Compound, Symmetry, Case, Method, Remark, Result
ordered ReS0.25Se1.25Te0.5, "Pm, monoclinic", -, PBE, -, electronic density of states near the Fermi level (within about 0.4 eV) 0.299 states/eV per atom
CrTiCO, Cm, on the lattice of CrTiCN, PBEsol, -, electronic density of states near the Fermi level (within about 0.4 eV) 0.619 states/eV per atom; largest atomic spin magnetic moment 1.121 Bohr magnetons
FeCo3, P-3m1, P-3m1 order with 25% unlike pairs, r2SCAN, -, electronic density of states near the Fermi level (within about 0.4 eV) 0.820 states/eV per atom; spin polarization P close to the Fermi level -68.83 %; largest atomic spin magnetic moment 2.779 Bohr magnetons
Al2B4N3P3, "P3m1, trigonal", -, LDA, "doubtful: the average over energy may be far from the value at the Fermi level itself, and can even change the other way", electronic density of states near the Fermi level (within about 0.4 eV) 0.284 states/eV per atom